Ta3Te5Se in Cm (using the Ir3Te5Se cell parameters) was studied in DFT-PBE, where its DOS within ~0.2 eV of EF equals 0.606 states/eV per atom.